DFT results

* clean (100)-oriented TiN surface, surface Ti atom (bonded to 5 N, and to O of the adsorbate; 0.2 Å above the adsorbate-free surface's top heavy atom) beside intact adsorbed butanal, coverage 0.86 per nm²: RPBE ΔSCF on r2SCAN+rVV10 geometries (remark: its lab check passed, but had no case like this; its calibration, in a metal, may not carry over) binding energy E_b of the titanium 2p3/2 level with respect to the Fermi energy after calibration to one experimental line 455.41 eV
* clean C54-TiSi2(001), surface Ti atom (bonded to 8 Si, and to N of the adsorbate; 0.2 Å above the adsorbate-free surface's top heavy atom; one of 2 alike) beside intact adsorbed HfCp(NMe2)3, coverage 0.64 per nm²: r2SCAN ΔSCF on r2SCAN+rVV10 geometries (remark: its lab check passed, but had no case like this; the thin slab distorts; the surface is metastable, as it has a lower form; partly dissociated, with a bond stretched by over 18%; its calibration, in a metal, may not carry over) binding energy E_b of the titanium 2p3/2 level with respect to the Fermi energy after calibration to one experimental line 454.10 eV